Calculated properties

Calculations on Al3Au6Eu2 (space group R-3c) with DFT-r2SCAN yield a bulk modulus B0 of 98 GPa.
Calculations on GaAuHf6 (space group Pm-3) with DFT-r2SCAN yield a bulk modulus B0 of 123 GPa.
With r2SCAN+U, we obtain for weberite-type Ag2NiCrF7 (space group Imma) a bulk modulus B0 of 88 GPa.
With DFT-r2SCAN, we obtain for Co3Fe (space group P4/mmm) a bulk modulus B0 of 204 GPa.